Computed values

Compound  Symmetry  Case  Functional  Result
Be2PdRh  Fm-3m, #225  wavelength: 633, thickness: 10  DFT (PBEsol)  average C_abs/V of a small sphere in water (λ = 400–700 nm) 16.3 μm² per μm³; average C_abs/V of a small sphere in water (λ = 700–1350 nm) 6.6 μm² per μm³; mean interband contribution to Im ε between 800 and 2500 nm 14.3
RuKO3  Pm-3m, #221  temperature: 300  Boltzmann equation in r2SCAN  mean ratio of phonon line width to phonon frequency at 300 K (DFT-BTE, r2SCAN) 2.03 %; Wigner coherence term as a fraction of the total lattice thermal conductivity at 300 K (r2SCAN, Boltzmann transport) 3.21 %
rosickyite (S)  -  -  HSE06+D3  net magnetic moment μ 0.00 Bohr magnetons per atom
LaY2C6  C2/m  -  DFT (r2SCAN)  net magnetic moment μ 0.00 Bohr magnetons per atom